DFT results

compound & space group & case & method & remark & result \\
\hline
a-SiO2 with an OH site density of 4.1 sites/nm² & - & reaction Ru(dmbd)(CO)3 → Ru(dmbd)(CO)2* + CO (Ru(dmbd)(CO)3 = tricarbonyl(2,3-dimethylbutadiene)ruthenium) at a full inhibitor layer of bis(dimethylamino)dimethylsilane (bound by SiMe2(NMe2)2 + H* → SiC4H12N* + C2H7N; 2.1 per nm²), 1.45 nm² cell, gas at 10 Pa & transition-state theory on r2SCAN+rVV10 & not checked against measurements; one patch of a glass that a learned potential made; the slab has a lower form; with estimated vibrations & log10 of the prefactor of the reaction from the adsorbed state in s⁻¹ (250 °C) 11.1; log10 of the rate constant of the reaction from the adsorbed state in s⁻¹ (250 °C) -10.0 \\
clean Al(111) surface & - & O atom (bonded to H and C, and to Al of the surface) of intact adsorbed MeOH, coverage 0.91 per nm² & PBEsol ΔSCF on r2SCAN+rVV10 geometries & not checked against measurements & core-level O 1s binding-energy shift (relative to O bonded to H and C in gaseous MeOH, after adding the adsorbate-free surface's work function) -0.97 eV \\
a bilayer of α-In2Se3-type Ga2Se3 (fourfold side down) on α-In2Se3-type Ga2Se3 (fourfold side up) sliding from AcBbA BcCaB to AcBbA CaAbC stacking & - & sites lettered from the bottom, anions in capitals & r2SCAN+rVV10 & not checked against measurements & 2D elastic constant C12 of one layer 38.6 N/m \\
Mg–Co pair (neutral atoms, isolated) & - & lowest electronic state found, relative to the separate atoms & scalar-relativistic MP2 & not checked against measurements; far from CCSD(T), as second order isn't enough & interaction energy (1.3 Å apart) 12.84 eV; interaction energy (1.4 Å apart) 8.317 eV; interaction energy (1.8 Å apart) 0.381 eV \\
diamond cubic silicon & - & substitutional Zn impurity (Zn_Si), net spin 2 μB at charge 0 and 1 μB at charge -1 & HSE & the spin is unsure; the carrier changes its orbital on the way; from an extrapolated curve; such barriers missed their lab check, and real ones can be far lower & classical capture barrier from the configuration-coordinate curves (electron capture at charge 0) 0.77 eV; Marcus capture barrier (electron capture at charge 0) 1.04 eV; classical capture barrier from the configuration-coordinate curves (hole capture at charge -1) 0.14 eV; Marcus capture barrier (hole capture at charge -1) 0.07 eV \\
binding of F⁻ to [SbF5(H2O)] in water to give [SbF6]⁻ and H2O & - & - & DLPNO-CCSD(T)/CBS//B3LYP-D4 plus ωB97M-V/SMD solvation with no outer waters & the same calculation in ωB97M-V/SMD missed its lab check; the method's mean absolute error on like measurements is 9.5 log units & log10 of the binding constant at 25 °C 29.9 \\
the reaction CuO(dmap)* → CuO* + dmap* on Cu(111) & - & dmap: 1-dimethylamino-2-propoxide & optB88-vdW//rev-vdW-DF2 & this method puts whole depositions too far uphill & reaction energy (each species adsorbed separately) 0.58 eV \\
Mg-doped polar orthorhombic Hf0.5Zr0.5O2 (Pca2₁) with Mg on 3.12% of cation sites and charge-compensating vacancies on 1.56% of O sites & - & (001) film at 0% biaxial strain, one quasi-random Zr16Hf15MgO63 cell & r2SCAN+rVV10 & - & density 8.007 g/cm³; effective polar phonon frequency 306 cm-1 \\
a-In–Ga–Zn–O with cation ratio In:Ga:Zn = 2:2:1 & - & 28 In atoms, defect-free, quenched sample 6 & HSE06 on r2SCAN geometries & such values missed their lab check, which had only other elements; a learned potential made the glass & mean size of the quadrupole coupling C_Q of ¹¹⁵In (over all) 231 MHz; mean size of the quadrupole coupling C_Q of ¹¹⁵In (over the 18 bonded to 5 O) 224 MHz; mean size of the quadrupole coupling C_Q of ¹¹⁵In (over the 9 bonded to 6 O) 243 MHz \\
reaction Ni(CH3CH(CH2)CH3)(tmeda)Cl* → Ni(CH3C(CH2)CH3)(tmeda)Cl* + H* on Al/Ni-terminated NiAl(110) & - & tmeda: tetramethylethylenediamine & harmonic transition-state theory on r2SCAN+rVV10//rev-vdW-DF2 & the same calculation in rev-vdW-DF2 missed its lab check on barriers & log10 of the forward rate constant in s⁻¹ (200 °C) 1.1; log10 of the forward rate constant in s⁻¹ (300 °C) 3.3; log10 of the forward rate constant in s⁻¹ (400 °C) 4.8; log10 of the backward rate constant in s⁻¹ (300 °C, per site at unit coverages) -0.3 \\
AlH2F* dissociation to AlH2* + F* at the (110) surface of tungsten & - & - & rev-vdW-DF2 & this method puts whole depositions too far uphill & reaction energy (each species adsorbed separately) 0.99 eV \\
a-In–Ga–Zn–O with cation ratio In:Ga:Zn = 2:1:1 & - & O atom (bonded to 1 In, 1 Ga and 1 Zn at 1.80 to 2.10 Å), defect-free, quenched sample 1 & r²SCAN & such values missed their lab check; a learned potential made the glass & quadrupole coupling C_Q of ¹⁷O 4.45 MHz; field-gradient asymmetry η 0.57 \\
gaseous Mg(acac)2(NMe3) & - & acac: acetylacetonato & PBE0-D3(BJ) & - & Mg-O distance (centre to ligand) 2.000 Å; Mg-N distance (centre to ligand) 2.207 Å; intrinsic atomic orbital charge on the central Mg 1.64 e; Bader charge on the central Mg 1.76 e \\
Tc–W pair (neutral atoms, isolated) & - & lowest electronic state found, relative to the separate atoms & scalar-relativistic ωB97M-V & not checked against measurements; lacks spin-orbit coupling, which matters here & interaction energy (1.1 Å apart) 127.3 eV; interaction energy (1.2 Å apart) 74.16 eV; interaction energy (1.3 Å apart) 41.82 eV; interaction energy (1.4 Å apart) 22.17 eV; interaction energy (1.5 Å apart) 10.47 eV; interaction energy (1.6 Å apart) 3.767 eV \\
polar orthorhombic (Pca21) HfO2 with Ba on 3.12% of the cation sites and compensating vacancies on 1.56% of the O sites & - & (001) film at -2% biaxial strain, one quasi-random Hf31BaO63 cell, uniform polarization reversal through the tetragonal structure & GGA-PBEsol & the same calculation in r2SCAN+rVV10 missed its lab check; the tetragonal structure is distorted; real films switch at far lower fields & intrinsic coercive field from the path's steepest slope (forward) 22.8 MV/cm; intrinsic coercive field from the path's steepest slope (backward) 10.6 MV/cm \\
the reaction MoI* → Mo* + I* on Mo(110) precovered with 8.0 O per nm² & - & 1.12 nm² cell & optB88-vdW//rev-vdW-DF2 & this method puts whole depositions too far uphill; the layer rearranges into a higher form than its reference, and a lower one may exist & reaction energy (each species adsorbed separately) 0.37 eV \\
gaseous GeF(NH2)2 & - & name: diamidofluorogermanium & CCSD(T)//ωB97X-D3(BJ) & not checked against measurements & vertical ionization energy 8.52 eV; adiabatic ionization energy 7.05 eV; vertical electron affinity 1.45 eV; adiabatic electron affinity 2.18 eV; anion vertical detachment energy 3.10 eV \\
Ru/a-Al2O3/Ru junction with (0001)-oriented electrodes & - & model's 2 O atoms bonded to three Ru and one Al in the amorphous Al2O3 in a stack & PBEsol on r2SCAN geometries & atoms' shifts narrowly missed their lab check; one small model of the interface; the stack has a lower, rebuilt form; the shift's zero is unsure by a few tenths of an eV & mean initial-state O 1s binding-energy shift (relative to the mean line 3 to 5.5 Å from the metal in the amorphous Al2O3) 1.09 eV; lowest initial-state O 1s binding-energy shift (relative to the mean line 3 to 5.5 Å from the metal in the amorphous Al2O3) 1.07 eV; highest initial-state O 1s binding-energy shift (relative to the mean line 3 to 5.5 Å from the metal in the amorphous Al2O3) 1.12 eV \\
amorphous oxide of Ga and Zn in the atomic ratio 2:1 & - & Ga atom (bonded to 4 O at 1.81 to 1.90 Å) (the lower in coupling of 2 such), defect-free, quenched sample 1 & HSE06 on r2SCAN geometries & such values missed their lab check; a learned potential made the glass & quadrupole coupling C_Q of ⁷¹Ga 15.5 MHz \\
trigonal ditungsten carbide & #162 & Si diffusing by the vacancy mechanism, on W's site, paired with a vacancy of W & r²SCAN & - & Bader charge of Si (at the transition state) 1.03 e; magnetic moment of Si (at the transition state) 0.0 μB; relaxation volume (at the transition state) -4.4 Å³; shortest Si-C distance (at the transition state) 2.00 Å; shortest Si-W distance (at the transition state) 2.47 Å \\
beta-silicon nitride & - & complex of a C-on-N substitution and a vacancy on the N sublattice (C_N–V_N), charge -1, spin 1/2, on the N site with 3 Si at a mean 1.73 Å and the N site with 3 Si at a mean 1.74 Å, about Cs symmetry, nucleus: N with 3 Si at 1.72 to 1.78 Å, 4.55 Å from the atom with the most spin & r2SCAN on HSE06 geometries & in a test radical the isotropic part was over 25% off the all-electron value & isotropic ¹⁴N hyperfine coupling a 19.7 MHz; axial ¹⁴N hyperfine coupling b (A∥ = a + 2b) 2.72 MHz \\
the gas-phase reaction GeMe3(NEt2) → GeHMe3 + EtN=CHMe & - & - & r2SCAN-D4//PBE0-D3(BJ) & not checked against measurements & reaction enthalpy at 298 K 76.7 kJ/mol \\
a-In–Ga–Zn–O with cation ratio In:Ga:Zn = 1:2:1 & - & O atom (bonded to 2 In and 1 Ga at 1.86 to 2.17 Å), defect-free, quenched sample 3 & LAK on r2SCAN geometries & such values missed their lab check; a learned potential made the glass & quadrupole coupling C_Q of ¹⁷O 3.54 MHz \\
one Cd adatom on freestanding monolayer h-BN with a ring vacancy of six atoms whose 6 edge atoms each bear one H & - & - & HSE06+rVV10 on r2SCAN+rVV10 geometries & not checked against measurements & barrier to pass through the sheet from where it lands 2.07 eV \\